Simulation summary

At the r²SCAN+rVV10 level, Tl4CO3Cl2 in Amm2, No. 38 shows a formation energy of -1.20 eV per atom.

According to rev-vdW-DF2, GeBrCl in C2/m, No. 12 has a formation energy of -0.75 eV per atom.